r2SCAN+U run on Al4Cr2O9(01-11) in P-3c1, trigonal, terminated by half a layer of O over Al, half a layer of O and O, from the bulk band edges finished: electron affinity = 2.44 eV
r2SCAN+rVV10 run on Sr8Bi4OF2(101) in I4/mmm, tetragonal, terminated by half a layer of SrO over Sr finished: surface energy = 0.74 J/m²